Computed values

crystal & space group & method & largest sphere-integrated V moment magnitude [μ_B] \\
\hline
lithium aluminum vanadium oxide Li$_{2}$AlVO$_{4}$ & No. 2 & HSE06 & 1.53 \\